Computed values

| Crystal | System | Method | Remark | Saddle-point energy relative to the neutral site and H2 at infinite separation [eV] |
|---|---|---|---|---|
| a regular Hf-O bond near the interface of orthorhombic Hf0.5Zr0.5O2(100) on amorphous Al2O3 | 0.0 Å into the amorphous Al2O3 from interface 1, total charge 0, reaction: among the atoms of Hf-O + H2, a step that breaks Hf-O and H-H and forms Zr-H, Al-H and O-H | r²SCAN+rVV10 | one path at one site in one model; a more direct path may be much lower; more than one step, with one saddle converged; not checked against measurements | 2.16 |